DFT results

compound; system; method; remark; result
freestanding (100)-oriented tetragonal HfO2 (P42/nmc) thin film with a thickness of 8 cation layers; indices referred to a 3.6 × 3.6 × 5.2 Å cell, 1 × (2 N substituting for 3 O) per 37 Å² surface cell on each side; one-shot HSE06 on r2SCAN+rVV10 orbitals and geometries; "not checked against measurements; it may have no barrier to the lower form; rough, as the bare film leaves this phase; only metastable"; energy change from the bare film (per 3 O replaced by 2 N, taking up NH3 and giving off H2O, negative if favorable) 4.682 eV
freestanding (100)-oriented tetragonal ZrO2 (P42/nmc) thin film with a thickness of 8 cation layers; hkl in the 3.6 × 3.6 × 5.2 Å cell setting, 2 H2O/37 Å² adsorbed on each face; r2SCAN on r2SCAN+rVV10 geometries; "the same calculation in r2SCAN+rVV10 missed its lab check; rough, as the bare film leaves this phase"; energy change from the bare film (per H2O taken up, negative if favorable) -1.321 eV
isolated slab with 8 metal-atom layers built from bulk ferroelectric Pca21 Hf0.5Zr0.5O2 in the (101) orientation; Ps along c, interleaved Hf and Zr atomic layers, double-sided H2O adsorption, 1 per side per 37 Å² cell; LDA on r2SCAN+rVV10 geometries; "the same calculation in r2SCAN+rVV10 missed its lab check; includes the effect of the field from its faces' net charge; it may have no barrier to the lower form; only metastable"; energy change from the bare film (per H2O taken up, negative if favorable) -2.516 eV